Computed values

LAK on r²SCAN+rVV10 geometries run on 2H-MoSe₂ (P63/mmc) with a substitutional C_Se density of 6.7×10²⁰ cm⁻³ (2.08% of the Se sublattice), bulk layered host at its undoped r2SCAN+rVV10 lattice constants, regularly spaced neutral dopants, without spin-orbit effects (remark: not checked against measurements) finished: calculated ⟨E⟩ − E_v of the impurity band in the bandgap = 0.80 eV, calculated minimum energy E_min of the impurity-derived gap states (vs. VBM) = 0.77 eV, calculated high-energy edge of the impurity band in the forbidden gap, measured from the top of the valence band = 0.84 eV, fractional occupation of the impurity band in the band gap = 0.0 %, C site-projected character of the impurity band (IB) within the bandgap = 15 %, degree of localisation of the in-gap impurity band on the atoms neighbouring C = 11 %
HSE06 hybrid DFT run on wurtzite GaN (space group P63mc), Sc on Ga's site next to interstitial N, charge 0, spin 1/2, about C1 symmetry, nucleus: N with 1 N at 1.34 Å, 1 Ga at 1.84 Å and 1 Sc at 2.01 Å, part of the defect and with the most spin finished: ¹⁴N isotropic hyperfine coupling constant = 24.4 MHz, ¹⁴N anisotropic hyperfine constant b (A∥ = a + 2b) = 31.4 MHz, ¹⁴N nuclear quadrupole coupling constant = -4.18 MHz, quadrupolar asymmetry parameter η_Q = 0.09, ∫(ρ↑ − ρ↓) dV over the atom's Voronoi cell = 0.608 electrons, l = 0 projected spin population in the atom's PAW sphere = 0.016 electrons
r²SCAN+rVV10 run on uncovered (111) face of palladium, Cl atom (bonded to 3 Pd of the surface) of reacted SiCl4 (split into Cl3Si (on Pd) and Cl (on Pd)), 0.95 nm⁻² coverage (remark: other products may be lower) finished: closest Cl–Pd contact distance to the surface = 2.42 Å, longest Cl–Pd bond length to the surface = 2.43 Å, perpendicular height above the outermost heavy atom of the adsorbate-free substrate = 1.8 Å
r2SCAN meta-GGA run on a-In–Ga–Zn–O with cation ratio In:Ga:Zn = 1:4:1, O atom (bonded to 1 In and 2 Ga; 1.81 Å from the defect) at interstitial H (charge -1; as a hydroxyl; nearest metals Zn at 2.4 Å, Ga at 2.5 Å, Zn at 2.6 Å, Ga at 2.6 Å and In at 3.1 Å) (remark: such values missed their lab check; a learned potential made the glass; metals trap two of the electrons, and in HSE06 such forms are almost never as stable as charge +1; includes a lasting rearrangement of the glass) finished: ¹⁷O QCC (C_Q) = -3.60 MHz, η_Q = 0.89